Calculated properties

According to DFT (r2SCAN), Ru substituting for Si at the (131) twin boundary in C54 TiSi2 (2.74 solute atoms per nm², with a the shortest axis and c the longest) (remark: the solute changed the boundary's structure) has a nearest-neighbor Ru-Si distance (shortest) of 2.46 Å, a nearest-neighbor Ru-Ti distance (shortest) of 2.63 Å, a Bader charge of the Ru solute of -0.98 e and an expansion normal to the boundary relative to the clean boundary of 0.05 Å.